Computed values

PBEsol run on wurtzite BeO finished: a-axis lattice constant = 2.696 angstrom, unit-cell parameter c = 4.377 angstrom [experiment: a = 2.7 Å (hP4)]